DFT results

- beryllium chloride (P4$_{2}$/nmc): r2SCAN+rVV10 net magnetic moment 0.0 μB/atom
- SbBr$_{4}$ (P-43m): r2SCAN+rVV10 net magnetic moment 0.0 μB/atom